Q: What does transition-state theory on ωB97M-V//r2SCAN+rVV10 give for the reaction [C5H7O2]* + MoO2Cl2 → Cl* + [C5H7O2]MoO2Cl at a full inhibitor layer of acetylacetone (enol) (bound by Hacac + NH2* → C5H7O2* + NH3; 3.4 per nm²), less one molecule per cell, on a-Si3N4 with 4.3 NH2/nm² and 4.3 NH/nm² (1.16 nm² supercell, gas pressure 10 Pa) (remark: not checked against measurements; its edge-sharing tetrahedra may be unusually reactive; one patch of a glass that a learned potential made; the slab has a lower form; with estimated vibrations)?
A: The log10 of the net rate per site in s⁻¹ at 250 °C, ignoring competing reactions is -17.8, the log10 of the net rate per site in s⁻¹ at 400 °C, ignoring competing reactions is -14.1 and the log10 of the net rate per site in s⁻¹ at 550 °C, ignoring competing reactions is -11.8.

Q: What does transition-state theory on rev-vdW-DF2//r2SCAN+rVV10 give for the reaction Ru(EtCp)2 → C14H17Ru* + H* (by C-H scission; Ru(EtCp)2 = bis(ethylcyclopentadienyl)ruthenium) at a full inhibitor layer of acetic acid (bound by AcOH → C2H3O2* + ½ H2; 6.7 per nm²), less one molecule per cell, on Cu(111) (clean surface) (1.48 nm² supercell, gas pressure 10 Pa) (remark: not checked against measurements; an unconfirmed saddle; assumes that the H is carried off; the inhibitors move aside, over an unknown barrier; with estimated vibrations)?
A: The log10 of the net rate per site in s⁻¹ at 150 °C, ignoring competing reactions is -14.5, the log10 of the net rate per site in s⁻¹ at 250 °C, ignoring competing reactions is -11.8 and the log10 of the net rate per site in s⁻¹ at 350 °C, ignoring competing reactions is -10.0.